According to r2SCAN, of the electrons alone, at long wavelengths, Na2SnGeI3Br3 (No. 146) has an optical anisotropy Δn of 0.002 and an index of refraction of 2.253.
At the HSEsol level, AgAuI2 (No. 72) shows a volume per atom of 36.1 Å³/atom.
According to r2SCAN, Mg19Zn8N18 (R3m) has a volume per atom of 12.2 Å³/atom.
According to r2SCAN, Sr2TiWN4 (P4mm) has an E_form of -1.12 eV atom⁻¹.
According to strained cells' stresses (r2SCAN+rVV10), ordered CdTe0.75S0.25 (No. 25) has a longitudinal (P-wave) modulus fed into AMSET of 65 GPa.
At the r2SCAN level, DyMg2Rh3 (No. 123) (remark: 4f levels left out) shows a computed electronic band gap of 0.00 eV.
According to r2SCAN, LiMgTi4N6 (Pmmm) (spin-orbit: if heavy) has a line resistivity at 8 nm linewidth and 300 K (square cross-section, r2SCAN with any spin-orbit coupling correction) of 50.2 uOhm cm.
At the r2SCAN+rVV10 level, Pd2HfS6 (No. 164) shows an incompressibility of 41 GPa.
At the r2SCAN level, LiSr6Ga6TaO18 (No. 148) shows an E_form of -2.63 eV atom⁻¹.
At the r2SCAN level, the (100) surface of Al6WO12 (P1) (remark: may be polar) shows a specific surface energy of 1.65 J/m^2.
According to r2SCAN+rVV10, TmCuTe2 (No. 156) has an E_form of -1.01 eV atom⁻¹.
According to r2SCAN, the (20-21) surface of LuS (P-6m2) has a specific surface energy of 1.13 J/m^2.